DFT results

[r2SCAN+rVV10] LaMnAl6 (P4/mmm), spins alternating (110) planes: net magnetic moment μ = 0.0 μ_B/atom
[OFR2] intermetallic SrMgPt4Sn2 (R-3m, no. 166) (remark: doubtful: it includes the strain energy of another functional's geometry): enthalpy of formation = -0.7 eV per atom